{"formula": "vacancy-ordered layered perovskite Cs3Bi2Br9", "case": "under uniaxial strain of +3% in the [1-100] direction", "xc": "PBE+D4", "electron effective mass [m_e]": 0.39}
{"formula": "GaHfN2F", "sg": "P-6m2", "xc": "r2SCAN+rVV10", "electron effective mass [m_e]": 0.24}
{"formula": "mercury manganese sulfide HgMnS2", "sg": "Cm", "xc": "GGA-PBEsol", "electron effective mass [m_e]": 0.15}
{"formula": "SnGe3S2Se2", "sg": "Imm2", "xc": "GGA-PBE", "electron effective mass [m_e]": 0.18}
{"formula": "strontium tin sulfide Sr2SnS4", "sg": "Ama2", "case": "-2.4% equibiaxial strain in (010)", "xc": "mBJ", "electron effective mass [m_e]": 1.04}
{"formula": "In2BAlN4", "sg": "I-4", "xc": "PBEsol+D3", "electron effective mass [m_e]": 0.22}
{"formula": "aluminum gallium oxide AlGa3O6", "sg": "Cm", "xc": "GGA-PBEsol", "electron effective mass [m_e]": 0.27}
{"formula": "potassium indium fluoride KInF4", "sg": "I4/mcm", "xc": "PBEsol+D3(BJ)", "electron effective mass [m_e]": 0.56}
{"formula": "indium aluminum oxide InAl3O6", "sg": "R3", "xc": "optB88-vdW", "electron effective mass [m_e]": 0.36}
{"formula": "GeSe", "case": "nanosheet", "xc": "GGA-PBEsol", "remark": "doubtful", "electron effective mass [m_e]": 0.19}
{"formula": "lead titanium tin oxide Pb2TiSnO6", "sg": "P4mm", "xc": "vdW-DF-cx", "remark": "doubtful", "electron effective mass [m_e]": 0.77}
{"formula": "CsH2AsO4", "sg": "P21", "xc": "PBE+D3(BJ)", "electron effective mass [m_e]": 0.59}
{"formula": "barium calcium hafnium oxide BaCaHf2O6", "sg": "P4/mmm", "xc": "WC", "electron effective mass [m_e]": 0.47}
{"formula": "scandium indium aluminum nitride Sc2InAlN4", "sg": "Pmmm", "case": "ε_biax = +1.5% in the (001) plane, all other strains zero", "xc": "GGA-PBE", "electron effective mass [m_e]": 0.20}
{"formula": "AsAl2BN4", "sg": "Cm", "xc": "SCAN", "electron effective mass [m_e]": 1.13}
{"formula": "barium calcium zirconium oxide BaCaZr2O6", "sg": "Cmmm", "xc": "GGA-PBE", "electron effective mass [m_e]": 0.54}